When the reaction ScBr3* + SiH3* → ScBr2* + SiH3Br* on Sc/Si-terminated ScSi(010) (axes c < a < b) is calculated with harmonic transition-state theory on optB88-vdW//rev-vdW-DF2 (remark: the same calculation in rev-vdW-DF2 missed its lab check on barriers; no saddle, and the path may rise further), the log₁₀(k_1/s⁻¹), forward step, per site with θ = 1 for each adsorbed reactant, T = 200 °C is -9.8, the log₁₀(k_1/s⁻¹), forward step, per site with θ = 1 for each adsorbed reactant, T = 300 °C is -6.1, the log₁₀(k_1/s⁻¹), forward step, per site with θ = 1 for each adsorbed reactant, T = 400 °C is -3.4 and the log10 of the reverse rate constant in s⁻¹ at 300 °C, per site at unit coverages is 9.7.
We ran HSE06 on r²SCAN geometries on an O atom (bonded to 2 In and 2 Zn; 3.90 Å from the defect) at interstitial H (charge +1; as a hydroxyl; nearest metals Zn at 2.4 Å, Ga at 2.5 Å, Zn at 2.5 Å, In at 2.9 Å and In at 3.1 Å) in amorphous In-Ga-Zn oxide (In:Ga:Zn = 3:2:1) (remark: such values missed their lab check; a learned potential made the glass) and found that its electric quadrupole coupling constant C_Q of the O-17 nucleus is 2.60 MHz.
We ran r²SCAN+rVV10 on the reaction O-Ti(OMe)3* + H2O → O-Ti(OH)(OMe)2* + MeOH (co-reactant's ligand exchange; following O-H* + Ti(OMe)4 → O-Ti(OMe)3* + MeOH; the grafted Ti is bonded to one O and one OH of the surface) on α-cristobalite SiO2(101) with a single-silanol surface concentration of 4.9 × 10¹⁴ cm⁻² (1.63 nm² surface cell) (remark: not checked against measurements) and found that its reactant adsorption energy (negative if bound) is -0.80 eV, its reaction energy from separated reactants to separated products is 0.17 eV, its E(separated products) − E(separated reactants) at the best site found is 0.09 eV, its reaction energy ΔE from non-interacting reactants to adsorbed products, desorption not included is -0.68 eV and its volatile by-product desorption energy is 0.85 eV.
We ran RPBE on r²SCAN geometries on Os on Nb's site in NbAl3 (I4/mmm) (rich limits set by the pure elements or spontaneous vacancies, ignoring other compounds) (remark: not checked against measurements) and found that its Os impurity formation energy in the Nb-rich limit, referenced to bulk Os is 1.32 eV and its Os impurity formation energy in the Al-rich limit, referenced to bulk Os is -0.35 eV.
When Co (P63/mmc) (in shear on (10-10) along [0001], other stresses relaxed) is calculated with DFT-r2SCAN (remark: the same calculation in PBEsol missed its lab check; this functional wrongly puts hcp cobalt above fcc, which may make its peak early), the ideal shear strength τ_max (first peak of true stress vs. strain) is 3.96 GPa.
We ran RPBE//rev-vdW-DF2 on Al(CH3)3 adsorbed on Al-terminated RuAl(100) precovered with 1.9 dmbd per nm² (1.61 nm² cell, dmbd: 2,3-dimethylbutadiene) (remark: the same calculation in rev-vdW-DF2 missed its lab check on clean surfaces; the clean surface's cell may differ in width) and found that its ΔΔE_ads vs. clean surface (positive = weaker binding) is 0.59 eV.
When the gas-phase proton-transfer reaction Rh(OH)2F4 + H2O → Rh(OH)3F3 + HF is calculated with transition-state theory with Eckart tunneling on ωB97M-V//ωB97X-D3(BJ) (remark: this method missed its lab check on rates), the log₁₀ of the second-order rate constant (cm³ molecule⁻¹ s⁻¹) in the infinite-pressure limit at 100 °C is -19.2, the log₁₀ of the second-order rate constant (cm³ molecule⁻¹ s⁻¹) in the infinite-pressure limit at 200 °C is -17.9, the log₁₀ of the second-order rate constant (cm³ molecule⁻¹ s⁻¹) in the infinite-pressure limit at 300 °C is -17.0 and the log₁₀ of the second-order rate constant (cm³ molecule⁻¹ s⁻¹) in the infinite-pressure limit at 400 °C is -16.4.
When an O atom (neighbours Ga at 1.85 Å (which has 5 O), In at 2.09 Å (5 O), In at 2.21 Å (6 O)) in a-In–Ga–Zn–O with cation ratio In:Ga:Zn = 3:1:1 (pristine, quenched model 7, 1 eV broadening, energies calibrated against the measured ZnO peak) is calculated with r²SCAN with half a core hole (remark: such values missed their lab check; a learned potential made the glass), the leading-edge position of the O K-edge XAS at σ_abs = 0.25 Mb is 531.24 eV, the O K-edge XAS centroid (528–548 eV) is 538.84 eV, the location of the 1st of 3 maxima in the O K-edge absorption cross-section is 533.0 eV, the O K-edge absorption peak energy (2nd of 3 peaks) is 538.4 eV and the E_peak (O K-edge absorption, peak 3 of 3) is 545.9 eV.
When the reaction Si-H + H2S → Si-SH + H2 of one molecule with one Si-H bond in a-Si:H (10% H, H12Si108 cell) (at one 1.5 Å bond picked for a low transition state, with the attacked Si bonded to 1 H and 3 Si, and the leaving H to 1 Si, with the molecule beside it, before it reacts) is calculated with r²SCAN+rVV10 (remark: a learned potential made the glass; other bonds change too), the Bader effective charge of the Si being attacked is 0.59 e, the Bader effective charge of the departing H atom is -0.64 e, the Bader charge on the S atom of the molecule is -0.06 e and the partial charge (Bader) on the transferred H is 0.02 e.
When As substituting for one Ti atom at a depth of 5.1 Å in Si/Ti-terminated Ti5Si3(0001) (optimized geometry has As off its nominal site) is calculated with r²SCAN+rVV10 on rescaled rev-vdW-DF2 geometries (remark: the same calculation in rev-vdW-DF2 missed its lab check on pure metals; the slab may have a lower magnetic state), the substitution energy of As for Ti (As referenced to gas-phase AsH3 minus 3/2 H2, Ti to solid Ti) is 1.29 eV.
We ran harmonic transition-state theory on rev-vdW-DF2 on the reaction Ru(dmbd)(CO)2* → Ru(dmbd)(CO)* + CO* on Ru(10-15) (dmbd: 2,3-dimethylbutadiene) (remark: this method missed its lab check on barriers; the path may not begin at the reactant's pose; no saddle, as the path falls straight to the products) and found that its log10 of the reverse rate constant in s⁻¹ at 300 °C, per site at unit coverages is 12.7.
When the O atom (of those within 4 Å) whose 1s level changes most at an O vacancy holding one H (charge -1; with two electrons trapped on metals) in amorphous In-Ga mixed oxide with a molar In-to-Ga ratio of 1:1 is calculated with r²SCAN ΔSCF (remark: not checked against measurements; a learned potential made the glass; without the cell's charged background, about 0.2 eV higher per unit of positive charge; some sites may ionize in a larger cell; some sites aren't minima in HSE06; some sites include a lasting rearrangement of the glass; most sites are probably less stable than at charge +1), the ΔBE(O 1s) vs. the defect-free film's O mean, avg. of the 8 sites bonded to 1 In + 2 Ga is -0.37 eV.
We ran DFT-HSE06 on K on Zn's site in ZnTe (F-43m) (remark: spin-orbit coupling matters here, and is left out; a charge may not be stable; not checked against measurements) and found that its (1-/0) acceptor level above the valence band is 0.45 eV and its (1-/0) acceptor level below the conduction band is 1.87 eV.
When the intermediate in the aqueous cleavage of the Ti-O bond of TiF3-OSi(OH)3 (a cluster model of a silicate of Ti) by F⁻ (3 further explicit waters, etchant at 1 mol/L, a path on which the metal first binds the new group; at this point: with the bond whole and a new group other than water on the metal) is calculated with ωB97M-V/SMD//B3LYP-D4, the Wiberg bond index of the Ti–O bond to the leaving group is 0.18, the IAO partial charge of the central Ti is 1.61 e and the IAO charge on the leaving O is -0.89 e.
When the reaction SiH2Cl2(g) + H* → SiH2Cl* + HCl(g) (exchange with a surface group; the molecule's Si atom gives one of its own H atoms to the leaving group, and takes the surface's) at a surface Sn atom next to Ge on Ge(001)-(2×1)-H surface (surface cell area 2.56 nm²) is calculated with transition-state theory on rev-vdW-DF2//r²SCAN+rVV10 (remark: not checked against measurements), the base-10 logarithm of the per-site rate (s⁻¹, per free site) of barrier crossing from the gas at 1 Torr and 300 °C is -7.9, the base-10 logarithm of the per-site rate (s⁻¹, per free site) of barrier crossing from the gas at 1 Torr and 400 °C is -6.3, the base-10 logarithm of the per-site rate (s⁻¹, per free site) of barrier crossing from the gas at 1 Torr and 500 °C is -5.1, the log10 of the rate constant in s⁻¹ from the adsorbed state at 300 °C is 1.3, the log10 of the rate constant in s⁻¹ from the adsorbed state at 400 °C is 3.1 and the log10 of the rate constant in s⁻¹ from the adsorbed state at 500 °C is 4.4.
When Cu(C4H2O4)(H2O)2⁻ (aq) (T-shaped, singlet, ligand bound by 1 carboxyl O; ligand, in any protonation state: maleate) is calculated with ωB97M-V/SMD//B3LYP-D4 with no outer waters, the highest occupied orbital eigenvalue ε_H is -8.450 eV, the lowest unoccupied molecular orbital (LUMO) energy (state may be diffuse) is 0.638 eV, the ΔE_solv (continuum model) is -382.1 kJ/mol and the μ (center-of-mass origin) is 17.89 D.